Computed values

| crystal | space group | functional | magnetic-ion character at the poorer band edge in DMFT, set to 0 if gapless or if a wide band determines the gap [%] |
|---|---|---|---|
| V$_{2}$NbO$_{6}$ | P1 | r²SCAN+DMFT at 600 K | 45 |
| RuLu$_{3}$ | Pnma | r²SCAN+DMFT at 600 K with a fixed double counting | 0.00 |